DFT results

1. Ga4TiO8 [C2/m]: r²SCAN atomic volume 11 Å3/atom
2. FeRh3Al2 [P4/mmm], (001) in-plane biaxial strain of -1.6%: PBEsol net magnetic moment μ 0.7 μ_B/atom